Task: estimate the hybrid DFT (HSE06) result for AgNO<sub>3</sub> (R-3c).
Answer: calculated band-gap energy 3.65 eV

Q: What does DFT (PBE) give for chromium aluminum boride (Cr<sub>3</sub>AlB<sub>4</sub>) (Pmmm)?
A: The magnetization M is 0.00 μB per atom.